Calculated properties

* amorphous InGaZnO_x (In/Ga/Zn molar ratio 1/1/2), In atom (neighbours O at 2.14, 2.17, 2.18 and 2.18 Å; H at 2.38 Å; nearest metal Zn at 2.75 Å; 2.02 Å from the defect) with the most spin in its sphere at an O vacancy holding one H (charge 0; as H on metal; the missing O was bonded to 3 In and 1 Zn; nearest metals Zn at 1.9 Å, In at 2.0 Å, In at 2.3 Å, In at 2.6 Å and Zn at 3.7 Å): LAK on r2SCAN geometries (remark: a learned potential made the glass; it may ionize in a larger cell; this form is never the stable one in HSE06) integrated s spin density within the atom's PAW sphere 0.164 electrons, on-site p spin magnetisation within the PAW radius 0.068 electrons, l = 2 spin population in the atom's PAW augmentation sphere 0.000 electrons